Within r2SCAN+rVV10, a free-standing (101) film of 6 cation layers cut from anatase (I41/amd) TiO2 (2×1 cell, bare, doped with 1 Ba for Ti and 1 O vacancy per 39 Å² cell, dopants in the outermost cation layer) (remark: not checked against measurements) is found to have an average effective coordination number of Ba of 5.0, an average Ba bond length of 2.679 Å, a mean Ba Bader charge of 1.66 e, a minimum distance r_min from Ba to the O vacancy site of 0.26 Å and an average change in the vectors between bonded atoms far from any dopant of 0.01 Å.